L21 TiCu2Al, Ti-site Ga, 1/8 substitution / PET-OMAD-S (machine-learned potential) / ΔE_sub 1.0 eV
MoSi2C3 (space group P6_3mc, #186), C-site N (next to 3 Mo and 1 Si), 1/24 substitution / HSE06 (remark: doubtful: it includes the strain energy of another functional's geometry) / ΔE_sub -1.3 eV
Zr6AlTe2 (space group P31m, #157), Te-site P, 1/6 substitution / r2SCAN-L (remark: doubtful: it includes the strain energy of another functional's geometry) / ΔE_sub -1.1 eV
Ga4Al3N5P2 (space group Cm, #8), Ga-site Si (site 3 of 4), 1/8 substitution / mBEEF (remark: doubtful: it includes the strain energy of another functional's geometry) / ΔE_sub 0.4 eV
NiCuAl2 (space group Fm-3m, #225), Al-site Zn, 1/16 substitution / r2SCAN / ΔE_sub 0.5 eV
ordered AlAs0.2Sb0.8 (space group I-4, #82), Sb-site P, 1/16 substitution / PBEsol / ΔE_sub -0.6 eV
SC16 gallium(III) arsenide, Ga-site Fe, 1/16 substitution / HSE06 (remark: doubtful: it includes the strain energy of another functional's geometry) / ΔE_sub 1.0 eV
TiWNi2Si2 (space group P21/m), Al substituting for Ni (site 2 of 2), 1 in 8 / optB86b-vdW (remark: doubtful: it includes the strain energy of another functional's geometry) / ΔE_sub 1.1 eV
hafnon (hafnium orthosilicate), Hf-site Pb, 1/6 substitution / PBEsol / ΔE_sub 8.8 eV
AgCd2AlTe4 (space group I-42m), Bi substituting for Te, 1 in 16 / r2SCAN+D3(BJ) (remark: doubtful: it includes the strain energy of another functional's geometry) / ΔE_sub 2.0 eV
M-YTaO4 (space group C2/c), Cd substituting for Ta, 1 in 4 / MS1 (remark: doubtful: it includes the strain energy of another functional's geometry) / ΔE_sub 11.6 eV
Rb2CrH5 (space group P4/mmm), Cd substituting for Cr, 1 in 4 / vdW-DF2 (remark: not the ground state) / ΔE_sub 1.8 eV
AsS2 (space group P2_1, #4), S-site Si (site 1 of 8), 1/16 substitution / LDA (remark: doubtful: it includes the strain energy of another functional's geometry) / ΔE_sub 1.9 eV
InGa3PSb3 (space group R3m), Ge substituting for Ga, 1 in 12 / PBEsol+D3(BJ) (remark: doubtful: it includes the strain energy of another functional's geometry) / ΔE_sub 1.0 eV
LiMnPO4 (LMP) (space group Cmcm, #63), Mn-site Al, 1/4 substitution / HSE06 (remark: not the ground state; doubtful: it includes the strain energy of another functional's geometry) / ΔE_sub 1.6 eV
Cs2KNiF6 (space group Fm-3m, #225), Cs-site Ba, 1/8 substitution / r2SCAN (remark: doubtful) / ΔE_sub -5.5 eV
CoIn8 (space group P31m, #157), In-site Mg (next to 9 In), 1/24 substitution / r2SCAN / ΔE_sub 0.1 eV
NbVMo3 (space group C2/c, #15), Mo-site Fe (next to 7 Mo, 6 Nb and 1 V), 1/18 substitution / SOGGA (remark: doubtful: it includes the strain energy of another functional's geometry) / ΔE_sub 0.7 eV
Ba4Ta2O9 (space group P6_3/m, #176), Ta-site In, 1/4 substitution / r2SCAN+D3(BJ) / ΔE_sub 9.9 eV
Ti2VIr2CoAl2 (space group P-4m2, #115), Al-site Ge, 1/8 substitution / PET-OMat-S (machine-learned potential) / ΔE_sub 0.7 eV
Sc6RuTe2 (space group P31m, #157), Sc-site Hf (11-fold site), 1/18 substitution / PBEsol / ΔE_sub 0.7 eV
Sc3GeS2 (space group P-3m1), Co substituting for Ge, 1 in 4 / LDA (remark: doubtful: it includes the strain energy of another functional's geometry) / ΔE_sub 1.9 eV
1T-platinum diselenide, Pt-site Te, 1/9 substitution / SevenNet-l3i5 (machine-learned potential) (remark: doubtful: it includes the strain energy of another functional's geometry) / ΔE_sub 1.1 eV
Ta2RuSi2 (space group C2/m, #12), Ru-site Ag, 1/6 substitution / MS-PBEl (remark: doubtful: it includes the strain energy of another functional's geometry) / ΔE_sub 3.2 eV
Na2RaAs2 (space group I4/mmm, #139), As-site P, 1/18 substitution / PET-MAD-S 1.6 (machine-learned potential) / ΔE_sub 0.2 eV
Hf8CN4 (space group R-3m), W substituting for Hf (3-fold site), 1 in 32 / PBEsol / ΔE_sub 2.0 eV
CrFe2AlB4 (space group Pmmm, #47), Al-site Ge, 1/4 substitution / HSE06 (remark: doubtful: it includes the strain energy of another functional's geometry) / ΔE_sub 1.2 eV
MgPtAgGa (space group F-43m, #216), Mg-site In, 1/8 substitution / PET-OMat-S (machine-learned potential) / ΔE_sub 1.0 eV
L12 TiPt3 (space group Pm-3m), Cd substituting for Ti, 1 in 8 / rev-vdW-DF2 (remark: doubtful: it includes the strain energy of another functional's geometry) / ΔE_sub 1.8 eV
Al2SiO5 (space group Pnnm), C substituting for O (site 4 of 4), 1 in 20 / r2SCAN+D3(BJ) / ΔE_sub 9.1 eV
ordered Hf0.5Ti1.5Al (space group P-3m1, #164), Al-site Pb, 1/12 substitution / PET-MAD-S 1.6 (machine-learned potential) / ΔE_sub 0.8 eV
Ca2Cu3ZnGa4 (space group P-4m2, #115), Ga-site Sn (site 3 of 3), 1/16 substitution / PBEsol (remark: doubtful) / ΔE_sub -0.1 eV